Relaxed structures from a DFT study of Be on Zr's site in HfZrO4 (P-1)

They can include metastable forms and reference structures, such as a clean host or a free molecule. Learned potentials proposed many of the starting structures, and made any amorphous part.

A periodic cell (BeHf24O96Zr23, charge +1, atomic moments summing to 0.9 μB), relaxed in r2SCAN with forces of up to 0.11 eV/Å left:
144
Lattice="4.2063 -10.4216 -5.2528 -4.2767 -10.3946 5.2606 -6.9153 -0.0147 -10.4522" pbc="T T T"
Zr -3.56 -10.61 -14.138
O -2.609 -8.966 -13.15
O -4.307 -11.322 -12.288
O -4.3 -6.127 -12.266
Hf -3.059 -7.682 -11.579
Hf -3.176 -12.828 -11.546
O -4.814 -8.714 -11.254
O -4.87 -13.925 -11.243
O -1.526 -11.762 -10.653
O -6.755 -16.917 -10.567
O -6.706 -11.702 -10.564
O -6.696 -6.499 -10.556
O -6.676 -1.279 -10.533
O -2.012 -9.035 -10.274
O -3.984 -17.315 -9.66
O -3.888 -12.137 -9.677
O -3.891 -6.926 -9.666
Hf -5.783 -18.355 -9.374
Hf -5.618 -13.229 -9.357
Hf -5.579 -8.024 -9.361
Hf -5.596 -2.834 -9.378
Hf -0.58 -7.988 -9.27
Zr -2.675 -10.605 -9.007
Zr -2.723 -5.425 -8.951
Zr -7.889 -15.827 -8.9
Zr -2.746 -15.844 -8.946
Zr -7.828 -10.634 -8.92
Zr -7.823 -5.453 -8.916
O 0.651 -9.541 -8.746
O -4.436 -14.711 -8.631
O -4.413 -9.529 -8.648
O -4.411 -4.296 -8.633
O -1.129 -11.76 -7.998
O -6.259 -16.899 -7.939
O -6.247 -11.755 -7.945
O -6.245 -6.567 -7.939
O -1.142 -6.562 -7.933
O -6.101 -1.389 -7.896
O -1.618 -14.26 -7.73
O -6.76 -14.235 -7.708
O -6.73 -9.065 -7.682
O -1.619 -9.055 -7.682
O -6.745 -3.867 -7.713
O -8.592 -11.334 -7.051
O 1.692 -11.286 -7.058
O -4.164 -18.966 -6.971
O -3.426 -16.496 -7.027
O -3.417 -11.289 -7.049
O -8.605 -6.186 -7.024
O -3.432 -6.089 -7.018
Zr -0.038 -10.207 -6.761
Be -5.021 -1.034 -6.773
Zr -5.188 -15.385 -6.728
Zr -5.136 -10.198 -6.739
Zr -5.164 -5.006 -6.73
Hf -7.394 -12.778 -6.299
Hf -2.268 -12.796 -6.33
Hf -7.392 -7.631 -6.253
Hf -2.259 -7.588 -6.279
O 1.141 -8.676 -6.072
O -9.084 -13.889 -5.972
O -3.977 -13.88 -6.018
O -3.966 -8.677 -6.007
O -3.957 -3.482 -6.024
O -9.007 -8.859 -5.76
O -0.705 -16.895 -5.359
O -0.695 -11.7 -5.359
O -5.809 -16.882 -5.314
O -5.815 -11.7 -5.309
O -5.834 -6.52 -5.319
O -0.676 -6.476 -5.337
O -1.167 -14.351 -5.115
O -6.313 -14.322 -5.087
O -1.151 -9.135 -5.097
O -6.273 -3.95 -5.095
O -1.135 -3.917 -5.107
O -6.28 -9.158 -5.047
O -3.098 -17.47 -4.571
O 2.117 -6.929 -4.475
O -3.017 -12.153 -4.419
O 2.124 -12.146 -4.436
O -8.198 -12.015 -4.427
O -2.996 -6.939 -4.404
O -2.977 -1.758 -4.421
Hf -4.722 -13.239 -4.136
Hf 0.413 -13.229 -4.144
Hf -4.695 -8.039 -4.122
Hf 0.418 -8.028 -4.145
Hf -4.706 -2.823 -4.121
Zr -1.873 -15.868 -3.741
Zr -1.801 -10.645 -3.708
Zr -1.783 -5.421 -3.691
Zr -6.889 -10.672 -3.646
O 1.581 -9.549 -3.457
O -3.585 -14.777 -3.445
O 1.578 -14.736 -3.418
O -3.525 -9.542 -3.411
O -3.517 -4.326 -3.416
O -8.415 -9.055 -2.965
O -0.284 -16.977 -2.747
O -5.397 -11.758 -2.702
O -0.227 -11.785 -2.728
O -5.329 -6.559 -2.712
O -0.206 -6.567 -2.724
O -0.76 -19.467 -2.526
O -0.762 -14.29 -2.503
O -5.858 -14.247 -2.463
O -5.798 -9.064 -2.461
O -0.71 -9.063 -2.482
O -0.695 -3.845 -2.486
O -2.612 -16.534 -1.86
O -7.787 -11.351 -1.807
O -2.537 -11.312 -1.801
O -2.52 -6.087 -1.787
Zr -4.291 -15.374 -1.485
Zr 0.834 -15.396 -1.533
Zr -4.228 -10.192 -1.483
Zr 0.88 -10.183 -1.521
Zr 0.901 -4.992 -1.508
Zr -4.225 -4.948 -1.506
Hf -1.426 -18.017 -1.109
Hf -1.359 -12.806 -1.08
Hf -1.338 -7.588 -1.075
Hf -6.364 -7.55 -1.126
Hf -1.333 -2.368 -1.066
Hf -6.517 -12.805 -1.041
O -3.08 -13.888 -0.78
O -3.053 -8.69 -0.762
O -3.044 -3.452 -0.789
O -4.943 -11.673 -0.093
O -0.334 -19.527 0.041
O -0.277 -14.331 0.126
O -5.408 -9.108 0.12
O -0.239 -9.119 0.128
O -0.235 -3.925 0.122
O -2.14 -12.103 0.794
O -2.122 -6.916 0.796
Hf -3.846 -13.196 1.121
Hf -3.815 -8.016 1.118
Zr -6.089 -10.609 1.54
O -2.668 -14.697 1.841
O -2.603 -9.446 1.894
O -4.478 -11.74 2.534
Zr -3.38 -10.182 3.74

A periodic cell (BeHf12O48Zr11, charge +1, atomic moments summing to 0.9 μB), relaxed in r2SCAN with forces of up to 0.64 eV/Å left:
72
Lattice="-6.0065 5.1987 -5.2178 -6.0416 -5.2094 -5.2139 -3.3502 0.0228 10.493" pbc="T T T"
O -8.633 -1.033 -7.085
O -9.987 1.001 -7.07
Be -10.176 -0.728 -6.792
Hf -7.378 -2.413 -6.295
O -10.853 -1.274 -5.39
O -6.269 -3.925 -5.13
O -6.25 1.305 -5.081
O -11.357 1.441 -4.946
O -8.153 3.356 -4.552
O -8.104 -1.737 -4.407
Hf -9.828 -2.8 -4.11
Hf -4.801 -2.726 -4.127
Hf -9.907 2.464 -3.951
Zr -11.983 -0.163 -3.723
Zr -6.959 -0.197 -3.661
O -8.675 0.904 -3.434
O -10.453 -1.323 -2.715
O -5.316 -1.308 -2.677
O -5.242 3.868 -2.692
O -6.019 -3.754 -2.618
O -5.8 1.368 -2.466
O -10.929 1.38 -2.353
O -7.664 4.261 -1.86
O -2.518 -0.982 -1.821
O -12.766 -0.881 -1.813
O -7.64 -0.883 -1.776
Zr -4.229 0.22 -1.476
Zr -14.429 0.282 -1.468
Zr -9.347 0.228 -1.447
Hf -6.429 2.846 -1.062
Hf -6.407 -2.406 -1.033
O -3.012 1.687 -0.758
O -8.13 -3.5 -0.728
O -8.153 1.741 -0.742
O -10.031 -1.264 -0.065
O -4.856 -1.248 -0.05
O -10.476 1.298 0.245
O -5.37 1.304 0.151
O -12.39 -1.624 0.806
O -7.254 -1.639 0.802
O -7.191 3.561 0.784
Hf -8.914 -2.794 1.123
Hf -8.887 2.428 1.124
Zr -0.892 -0.21 1.543
Zr -11.117 -0.249 1.611
Zr -6.05 -0.179 1.557
O -2.632 0.859 1.811
O -7.684 -4.212 1.902
O -7.741 0.953 1.896
O -12.825 1.088 2.079
O -9.584 -1.313 2.556
O -4.478 -1.312 2.586
O -9.496 3.895 2.561
O -10.04 -3.826 2.776
O -10.084 1.386 2.848
O -4.912 1.385 2.776
O -6.796 -0.912 3.456
Zr -3.332 0.262 3.749
Zr -8.461 0.253 3.79
Hf -10.513 2.932 4.18
Hf -5.561 2.864 4.161
Hf -5.586 -2.354 4.257
O -7.26 1.749 4.503
O -7.215 -3.538 4.651
O -9.149 -1.251 5.18
O -4.007 -1.252 5.174
O -9.093 3.976 5.178
O -4.449 1.317 5.383
O -6.38 -1.639 6.073
Hf -7.995 2.403 6.394
Zr -5.122 -0.186 6.795
O -6.804 0.957 7.127

A periodic cell (BeHf12O48Zr11, charge +2), relaxed in HSE06 with forces of up to 0.22 eV/Å left:
72
Lattice="-6.0065 5.1987 -5.2178 -6.0416 -5.2094 -5.2139 -3.3502 0.0228 10.493" pbc="T T T"
O -10.343 0.901 -7.249
O -8.68 -1.005 -7.084
Be -10.216 -0.869 -6.811
Hf -7.399 -2.397 -6.292
O -10.864 -1.3 -5.405
O -6.255 1.306 -5.089
O -6.261 -3.909 -5.044
O -11.343 1.458 -4.916
O -8.134 3.397 -4.552
O -8.102 -1.713 -4.414
Hf -9.815 -2.796 -4.094
Hf -9.898 2.469 -3.926
Zr -12.001 -0.16 -3.722
Zr -6.929 4.899 -3.714
Zr -6.971 -0.184 -3.647
O -8.653 0.927 -3.42
O -5.375 -1.366 -2.669
O -10.469 -1.301 -2.721
O -5.272 3.79 -2.703
O -5.647 -3.935 -2.457
O -5.786 1.302 -2.462
O -10.914 1.39 -2.356
O -7.668 4.239 -1.891
O -2.541 -1.011 -1.846
O -12.776 -0.867 -1.818
O -7.677 -0.877 -1.782
Zr -4.214 0.21 -1.482
Zr -14.415 0.295 -1.46
Zr -9.366 0.227 -1.445
Hf -6.443 2.806 -1.059
Hf -6.429 -2.334 -0.953
O -8.093 -3.511 -0.709
O -8.176 1.721 -0.733
O -3.008 1.658 -0.738
O -10.037 -1.248 -0.06
O -4.855 -1.223 -0.032
O -10.507 1.298 0.249
O -5.359 1.298 0.165
O -12.389 -1.616 0.807
O -7.252 -1.601 0.808
O -7.191 3.576 0.768
Hf -8.921 -2.789 1.146
Hf -8.895 2.43 1.118
Zr -11.145 -0.241 1.615
Zr -6.035 -0.146 1.586
O -7.684 -4.213 1.908
O -2.521 0.915 1.865
O -7.72 0.974 1.906
O -12.907 1.104 2.072
O -9.626 -1.3 2.554
O -4.468 -1.282 2.593
O -9.503 3.916 2.556
O -10.031 -3.832 2.805
O -10.084 1.38 2.83
O -4.863 1.379 2.779
O -6.805 -0.888 3.438
Zr -8.462 0.271 3.764
Zr -3.292 0.27 3.756
Hf -10.5 2.934 4.15
Hf -5.562 -2.326 4.23
Hf -5.559 2.876 4.159
O -7.248 1.73 4.505
O -7.228 -3.487 4.584
O -9.161 -1.211 5.156
O -3.991 -1.227 5.175
O -9.089 3.988 5.161
O -4.424 1.316 5.394
O -6.363 -1.597 6.036
Hf -8.111 -2.618 6.275
Hf -7.986 2.367 6.384
Zr -5.098 -0.172 6.802
O -6.779 0.944 7.148

A periodic cell (BeHf12O48Zr11, charge +1, net moment 1 μB), relaxed in HSE06 with forces of up to 0.64 eV/Å left:
72
Lattice="-6.0065 5.1987 -5.2178 -6.0416 -5.2094 -5.2139 -3.3502 0.0228 10.493" pbc="T T T"
O -8.681 -0.946 -7.078
O -9.254 1.841 -6.973
Be -10.178 -1.02 -6.757
Hf -7.409 -2.411 -6.318
O -10.874 -1.331 -5.377
O -6.313 -3.922 -5.185
O -6.261 1.281 -5.098
O -11.352 1.4 -4.951
O -8.17 3.345 -4.552
O -8.11 -1.751 -4.416
Hf -9.843 -2.825 -4.097
Hf -4.865 -2.728 -4.14
Hf -9.906 2.452 -3.959
Zr -12.002 -0.171 -3.705
Zr -6.983 -0.204 -3.663
O -8.677 0.89 -3.417
O -5.982 -3.776 -2.678
O -10.484 -1.329 -2.714
O -5.341 -1.287 -2.692
O -5.227 3.837 -2.661
O -5.824 1.349 -2.481
O -10.934 1.349 -2.348
O -7.679 4.241 -1.888
O -12.81 -0.913 -1.829
O -7.671 -0.92 -1.804
O -2.492 -0.86 -1.809
Zr -9.345 0.202 -1.461
Zr -4.251 0.213 -1.491
Zr -14.458 0.261 -1.469
Hf -6.39 -2.462 -1.077
Hf -6.475 2.813 -1.061
O -3.081 1.74 -0.796
O -8.132 -3.556 -0.735
O -8.175 1.704 -0.729
O -10.039 -1.27 -0.071
O -4.869 -1.269 -0.074
O -5.382 1.261 0.151
O -10.48 1.272 0.252
O -7.255 -1.655 0.77
O -12.405 -1.579 0.815
O -7.209 3.574 0.773
Hf -8.909 -2.814 1.108
Hf -8.895 2.411 1.143
Zr -6.061 -0.222 1.543
Zr -11.105 -0.241 1.607
Zr -0.88 -0.171 1.564
O -2.644 0.826 1.795
O -7.666 -4.199 1.945
O -7.702 0.945 1.904
O -12.633 1.374 2.3
O -9.63 -1.309 2.54
O -4.505 -1.327 2.582
O -9.533 3.898 2.556
O -10.034 -3.825 2.752
O -10.01 1.368 2.817
O -4.907 1.361 2.781
O -6.839 -0.97 3.433
Zr -3.35 0.228 3.735
Zr -8.453 0.253 3.776
Hf -10.582 2.905 4.166
Hf -5.57 2.86 4.158
Hf -5.612 -2.387 4.271
O -7.253 1.718 4.517
O -7.205 -3.643 4.749
O -9.174 -1.253 5.16
O -4.032 -1.265 5.164
O -9.125 3.983 5.197
O -4.451 1.296 5.376
O -6.404 -1.632 6.074
Hf -8.028 2.395 6.376
Zr -5.147 -0.178 6.793
O -6.819 0.961 7.12

A periodic cell (BeHf12O48Zr11), relaxed in HSE06 with forces of up to 0.55 eV/Å left:
72
Lattice="-6.0065 5.1987 -5.2178 -6.0416 -5.2094 -5.2139 -3.3502 0.0228 10.493" pbc="T T T"
O -8.665 -0.999 -7.055
O -9.154 1.786 -6.86
Be -10.169 -0.966 -6.76
Hf -7.373 -2.411 -6.292
O -10.876 -1.309 -5.377
O -6.279 -3.932 -5.148
O -6.271 1.264 -5.115
O -11.402 1.398 -4.941
O -8.18 3.337 -4.559
O -8.107 -1.751 -4.399
Hf -9.839 -2.821 -4.098
Hf -4.768 -2.789 -4.054
Hf -9.91 2.428 -3.992
Zr -12.021 -0.17 -3.698
Zr -6.957 -0.216 -3.672
O -8.677 0.873 -3.426
O -10.491 -1.331 -2.713
O -5.322 -1.291 -2.689
O -5.229 3.855 -2.667
O -6.001 -3.783 -2.64
O -5.837 1.361 -2.491
O -10.935 1.342 -2.36
O -7.676 4.249 -1.889
O -12.825 -0.916 -1.829
O -7.664 -0.914 -1.802
O -2.473 -0.758 -1.797
Zr -9.347 0.205 -1.462
Zr -4.247 0.236 -1.499
Zr -14.483 0.24 -1.449
Hf -6.393 -2.46 -1.083
Hf -6.468 2.822 -1.069
O -3.068 1.748 -0.776
O -8.152 -3.538 -0.738
O -8.166 1.707 -0.74
O -10.049 -1.261 -0.073
O -4.876 -1.26 -0.08
O -5.379 1.274 0.149
O -10.469 1.284 0.231
O -7.26 -1.652 0.778
O -12.426 -1.574 0.803
O -7.21 3.57 0.767
Hf -8.922 -2.79 1.122
Hf -8.899 2.401 1.142
Zr -6.049 -0.223 1.543
Zr -0.876 -0.182 1.541
Zr -11.176 -0.203 1.646
O -2.648 0.818 1.786
O -7.696 -4.216 1.937
O -7.679 0.948 1.895
O -12.623 1.284 2.27
O -9.635 -1.293 2.548
O -9.566 3.883 2.54
O -4.491 -1.344 2.561
O -10.032 -3.816 2.771
O -9.973 1.356 2.79
O -4.905 1.357 2.784
O -6.826 -0.967 3.424
Zr -3.344 0.232 3.728
Zr -8.457 0.239 3.775
Hf -10.706 2.861 4.098
Hf -5.573 2.867 4.164
Hf -5.602 -2.386 4.263
O -7.252 1.715 4.51
O -7.2 -3.636 4.731
O -4.018 -1.251 5.146
O -9.147 -1.267 5.179
O -9.15 3.968 5.189
O -4.458 1.313 5.382
O -6.381 -1.606 6.067
Hf -8.058 2.411 6.348
Zr -5.151 -0.153 6.787
O -6.833 0.985 7.11

A periodic cell (BeHf12O48Zr11, charge -1, net moment 1 μB), relaxed in HSE06 with forces of up to 0.17 eV/Å left:
72
Lattice="-6.0065 5.1987 -5.2178 -6.0416 -5.2094 -5.2139 -3.3502 0.0228 10.493" pbc="T T T"
O -8.685 -1.035 -7.06
Be -10.179 -0.943 -6.777
Hf -7.365 -2.395 -6.304
Hf -7.282 2.877 -6.274
O -8.962 1.612 -5.916
O -10.875 -1.304 -5.392
O -6.263 -3.948 -5.15
O -6.252 1.276 -5.089
O -11.469 1.414 -4.943
O -8.112 -1.744 -4.408
O -8.077 3.496 -4.407
Hf -9.835 -2.823 -4.109
Hf -9.842 2.403 -4.074
Zr -12.03 -0.156 -3.723
Zr -6.927 -0.241 -3.681
O -8.623 0.897 -3.411
O -10.483 -1.322 -2.735
O -5.306 -1.309 -2.707
O -5.236 3.832 -2.666
O -6.025 -3.748 -2.611
O -5.814 1.346 -2.475
O -10.914 1.349 -2.411
O -12.789 -0.857 -1.808
O -7.651 -0.892 -1.803
O -2.544 -0.94 -1.82
O -7.637 4.321 -1.797
Zr -9.354 0.21 -1.475
Zr -4.251 0.215 -1.499
Zr -14.476 0.268 -1.487
Hf -6.429 -2.454 -1.079
Hf -6.473 2.825 -1.06
O -8.21 -3.469 -0.76
O -8.175 1.722 -0.753
O -3.038 1.688 -0.77
O -10.055 -1.254 -0.105
O -4.877 -1.265 -0.094
O -5.376 1.27 0.141
O -10.481 1.303 0.185
O -12.387 -1.668 0.801
O -7.275 -1.648 0.807
O -7.187 3.52 0.807
Hf -8.966 -2.763 1.117
Hf -8.921 2.403 1.136
Zr -6.051 -0.22 1.54
Zr -0.848 -0.157 1.58
Zr -11.285 -0.144 1.627
O -7.757 -4.266 1.847
O -2.638 0.859 1.819
O -7.728 0.931 1.866
O -12.819 1.03 1.861
O -4.476 -1.331 2.535
O -9.555 3.901 2.544
O -9.636 -1.296 2.557
O -10.07 -3.826 2.765
O -10.036 1.398 2.805
O -4.919 1.37 2.761
O -6.789 -0.879 3.429
Zr -8.492 0.237 3.749
Zr -3.346 0.249 3.727
Hf -5.576 2.863 4.148
Hf -5.586 -2.36 4.197
O -7.292 -3.453 4.473
O -7.281 1.733 4.474
O -3.997 -1.24 5.144
O -9.168 -1.235 5.155
O -9.09 3.972 5.182
O -4.486 1.299 5.373
O -6.348 -1.636 6.036
Hf -8.063 -2.819 6.408
Hf -8.02 2.393 6.357
Zr -5.139 -0.194 6.778
O -6.824 0.936 7.113

A periodic cell (BeHf12O48Zr11, charge -2), relaxed in HSE06 with forces of up to 0.18 eV/Å left:
72
Lattice="-6.0065 5.1987 -5.2178 -6.0416 -5.2094 -5.2139 -3.3502 0.0228 10.493" pbc="T T T"
O -8.461 -0.763 -6.979
Be -9.298 0.535 -6.963
Hf -7.395 -2.37 -6.299
Hf -7.36 2.837 -6.279
O -9.053 1.698 -5.995
O -6.277 -3.954 -5.158
O -11.001 -1.364 -5.188
O -6.256 1.254 -5.079
O -11.502 1.374 -4.938
O -8.106 -1.759 -4.392
O -8.123 3.479 -4.431
Hf -4.733 -2.876 -4.081
Hf -9.875 -2.788 -4.122
Hf -9.834 2.335 -4.138
Zr -6.914 -0.254 -3.668
Zr -12.018 -0.218 -3.706
O -8.616 0.864 -3.371
O -5.474 3.744 -2.782
O -10.46 -1.345 -2.656
O -5.293 -1.34 -2.711
O -6.018 -3.771 -2.621
O -5.816 1.289 -2.453
O -10.911 1.319 -2.408
O -12.808 -0.901 -1.788
O -7.635 -0.918 -1.79
O -2.524 -0.87 -1.81
O -7.694 4.321 -1.785
Zr -14.516 0.23 -1.485
Zr -9.323 0.215 -1.472
Zr -4.26 0.212 -1.49
Hf -6.425 -2.486 -1.079
Hf -6.415 2.882 -1.067
O -8.221 -3.49 -0.767
O -3.074 1.764 -0.82
O -8.156 1.721 -0.749
O -10.05 -1.269 -0.078
O -4.901 -1.282 -0.106
O -5.377 1.231 0.139
O -10.485 1.27 0.183
O -7.274 -1.678 0.809
O -7.29 3.558 0.809
O -12.375 -1.697 0.862
Hf -8.944 -2.82 1.114
Hf -8.916 2.405 1.123
Zr -11.148 -0.226 1.548
Zr -6.045 -0.244 1.525
Zr -0.88 -0.205 1.565
O -2.685 0.839 1.802
O -7.762 -4.285 1.878
O -7.741 0.905 1.867
O -12.81 0.954 2.007
O -4.499 -1.366 2.507
O -9.587 -1.33 2.521
O -9.589 3.888 2.522
O -10.091 -3.828 2.765
O -10.039 1.378 2.796
O -4.97 1.361 2.758
O -6.801 -0.909 3.446
Zr -3.367 0.228 3.698
Zr -8.489 0.239 3.76
Hf -5.595 -2.392 4.182
Hf -5.581 2.835 4.165
O -7.268 -3.541 4.542
O -7.292 1.727 4.473
O -4.047 -1.265 5.121
O -9.123 3.948 5.131
O -9.145 -1.267 5.165
O -4.493 1.279 5.369
O -6.35 -1.709 6.069
Hf -8.072 2.402 6.387
Zr -5.166 -0.208 6.773
O -6.855 0.909 7.088

A periodic cell (BeHf12O48Zr11, charge -1, net moment 1 μB), relaxed in HSE06:
72
Lattice="-6.0065 5.1987 -5.2178 -6.0416 -5.2094 -5.2139 -3.3502 0.0228 10.493" pbc="T T T"
O -8.489 -0.748 -6.975
Be -9.279 0.579 -6.985
Hf -7.419 -2.361 -6.303
Hf -7.345 2.839 -6.276
O -9.049 1.72 -6.001
O -11.132 -1.371 -5.192
O -6.291 -3.942 -5.146
O -6.256 1.253 -5.086
O -11.482 1.372 -4.927
O -8.154 -1.746 -4.402
O -8.108 3.484 -4.425
Hf -9.857 -2.86 -4.082
Hf -4.73 -2.865 -4.083
Hf -9.813 2.355 -4.135
Zr -6.926 -0.263 -3.678
Zr -12.042 -0.111 -3.62
O -8.619 0.87 -3.366
O -5.468 3.716 -2.774
O -10.478 -1.348 -2.684
O -5.302 -1.348 -2.713
O -6 -3.786 -2.608
O -5.831 1.258 -2.471
O -10.915 1.325 -2.389
O -7.645 -0.932 -1.795
O -2.502 -0.857 -1.8
O -7.704 4.297 -1.791
O -12.806 -0.861 -1.748
Zr -14.537 0.245 -1.458
Zr -9.331 0.189 -1.479
Zr -4.254 0.197 -1.496
Hf -6.488 2.801 -1.168
Hf -6.428 -2.492 -1.078
O -8.217 -3.505 -0.761
O -8.18 1.72 -0.751
O -3.107 1.781 -0.811
O -10.055 -1.28 -0.088
O -4.902 -1.286 -0.105
O -5.375 1.229 0.135
O -10.467 1.27 0.195
O -7.276 -1.693 0.812
O -7.124 3.505 0.825
O -12.37 -1.71 0.862
Hf -8.963 -2.808 1.11
Hf -8.917 2.383 1.141
Zr -6.05 -0.257 1.528
Zr -11.161 -0.227 1.542
Zr -0.858 -0.204 1.571
O -2.669 0.839 1.814
O -7.784 -4.287 1.882
O -7.741 0.895 1.858
O -12.801 0.97 1.992
O -4.495 -1.366 2.517
O -9.606 -1.322 2.521
O -9.552 3.889 2.521
O -10.1 -3.817 2.769
O -4.957 1.348 2.763
O -10.031 1.388 2.787
O -6.798 -0.906 3.451
Zr -3.373 0.216 3.72
Zr -8.492 0.23 3.758
Hf -5.595 -2.38 4.2
Hf -5.593 2.834 4.155
O -7.276 -3.521 4.538
O -7.3 1.734 4.457
O -4.012 -1.273 5.142
O -9.117 3.958 5.147
O -9.169 -1.27 5.165
O -4.499 1.276 5.367
O -6.341 -1.7 6.073
Hf -8.056 2.386 6.373
Zr -5.156 -0.202 6.783
O -6.856 0.902 7.089

A periodic cell (BeHf12O48Zr11, charge +2), relaxed in DD-RSH-CAM with forces of up to 0.20 eV/Å left:
72
Lattice="-6.0065 5.1987 -5.2178 -6.0416 -5.2094 -5.2139 -3.3502 0.0228 10.493" pbc="T T T"
O -10.353 0.872 -7.271
O -8.698 -1.039 -7.112
Be -10.222 -0.878 -6.825
Hf -7.404 -2.402 -6.292
O -10.869 -1.31 -5.425
O -6.237 1.308 -5.083
O -6.25 -3.903 -5.043
O -11.348 1.462 -4.904
O -8.142 3.398 -4.569
O -8.11 -1.693 -4.432
Hf -9.81 -2.794 -4.097
Hf -9.9 2.471 -3.912
Zr -12.012 -0.158 -3.722
Zr -6.974 -0.183 -3.64
O -8.642 0.938 -3.397
O -5.386 -1.372 -2.673
O -10.488 -1.295 -2.735
O -5.295 3.786 -2.714
O -5.63 -3.943 -2.464
O -5.771 1.295 -2.452
O -10.894 1.391 -2.341
O -2.539 -1.008 -1.855
O -7.678 4.226 -1.905
O -12.787 -0.878 -1.836
O -7.687 -0.89 -1.796
Zr -4.208 0.208 -1.479
Zr -14.412 0.292 -1.459
Zr -9.364 0.224 -1.44
Hf -6.448 2.804 -1.058
Hf -6.431 -2.334 -0.948
O -8.082 -3.524 -0.692
O -2.998 1.639 -0.72
O -8.167 1.702 -0.712
O -10.054 -1.249 -0.066
O -4.865 -1.221 -0.036
O -5.349 1.301 0.17
O -10.495 1.3 0.263
O -12.397 -1.605 0.789
O -7.259 -1.583 0.793
O -7.199 3.592 0.752
Hf -8.914 -2.784 1.146
Hf -8.893 2.432 1.12
Zr -0.935 -0.299 1.498
Zr -11.152 -0.242 1.612
Zr -6.039 -0.139 1.586
O -7.674 -4.197 1.928
O -2.512 0.93 1.882
O -7.707 0.992 1.926
O -12.908 1.117 2.097
O -9.644 -1.293 2.548
O -4.48 -1.274 2.588
O -9.513 3.914 2.551
O -10.012 -3.831 2.808
O -10.068 1.38 2.845
O -4.846 1.383 2.787
O -6.814 -0.9 3.421
Zr -8.455 0.271 3.766
Zr -3.284 0.271 3.754
Hf -10.492 2.942 4.145
Hf -5.566 -2.327 4.228
Hf -5.564 2.876 4.154
O -7.236 1.716 4.519
O -7.221 -3.5 4.599
O -9.166 -1.211 5.153
O -4.001 -1.229 5.17
O -9.1 3.994 5.157
O -4.407 1.315 5.401
O -6.367 -1.585 6.027
Hf -8.109 -2.614 6.273
Hf -7.978 2.366 6.383
Zr -5.098 -0.169 6.804
O -6.768 0.957 7.165

A periodic cell (BeHf12O48Zr11, charge +1, net moment 1 μB), relaxed in DD-RSH-CAM with forces of up to 0.34 eV/Å left:
72
Lattice="-6.0065 5.1987 -5.2178 -6.0416 -5.2094 -5.2139 -3.3502 0.0228 10.493" pbc="T T T"
O -8.696 -0.983 -7.102
O -9.244 1.806 -7
Be -10.179 -1.042 -6.765
Hf -7.411 -2.416 -6.314
O -10.875 -1.349 -5.394
O -6.299 -3.916 -5.182
O -6.244 1.284 -5.089
O -11.355 1.401 -4.943
O -8.181 3.346 -4.571
O -8.118 -1.732 -4.429
Hf -9.838 -2.826 -4.097
Hf -4.86 -2.718 -4.14
Hf -9.909 2.454 -3.953
Zr -12.015 -0.168 -3.706
Zr -6.987 -0.202 -3.659
O -8.666 0.903 -3.393
O -5.976 -3.776 -2.675
O -10.501 -1.319 -2.727
O -5.351 -1.284 -2.692
O -5.243 3.832 -2.664
O -5.81 1.343 -2.47
O -10.917 1.352 -2.337
O -7.685 4.232 -1.9
O -12.819 -0.913 -1.841
O -7.684 -0.93 -1.82
O -2.5 -0.876 -1.826
Zr -9.347 0.202 -1.456
Zr -4.247 0.208 -1.489
Zr -14.458 0.264 -1.467
Hf -6.4 -2.458 -1.074
Hf -6.481 2.809 -1.059
O -3.064 1.711 -0.771
O -8.122 -3.571 -0.715
O -8.168 1.688 -0.71
O -10.053 -1.268 -0.075
O -4.884 -1.273 -0.079
O -5.372 1.257 0.16
O -10.471 1.273 0.264
O -12.407 -1.574 0.799
O -7.266 -1.638 0.756
O -7.215 3.585 0.761
Hf -8.908 -2.813 1.11
Hf -8.895 2.412 1.147
Zr -6.068 -0.217 1.543
Zr -11.108 -0.245 1.606
Zr -0.879 -0.161 1.57
O -2.63 0.84 1.819
O -7.693 0.957 1.921
O -7.659 -4.188 1.961
O -12.622 1.376 2.284
O -9.642 -1.307 2.538
O -4.515 -1.32 2.573
O -9.544 3.899 2.553
O -10.023 -3.827 2.756
O -9.991 1.37 2.831
O -4.891 1.367 2.789
O -6.847 -0.976 3.414
Zr -3.346 0.232 3.736
Zr -8.445 0.254 3.78
Hf -10.576 2.911 4.166
Hf -5.576 2.863 4.155
Hf -5.617 -2.383 4.269
O -7.246 1.709 4.529
O -7.208 -3.637 4.749
O -9.178 -1.252 5.162
O -4.039 -1.266 5.159
O -9.134 3.987 5.195
O -4.439 1.296 5.379
O -6.41 -1.61 6.054
Hf -8.019 2.394 6.378
Zr -5.151 -0.175 6.793
O -6.807 0.976 7.141
